DFT results

[HSE06 hybrid DFT] baddeleyite-type HfO2, Vac_O-W_Hf complex, charge 0, spin 1, on the O site with 4 Hf at a mean 2.20 Å, about C1 symmetry, nucleus: Hf with 7 O at 2.04 to 2.25 Å, 3.4 Å from the atom with the most spin (remark: hardly checked against measurements for such a metal; the isotropic part lacks core polarization): A_iso(¹⁷⁷Hf) = 11.5 MHz, ¹⁷⁷Hf anisotropic hyperfine parameter b (A∥ = a + 2b) = 0.32 MHz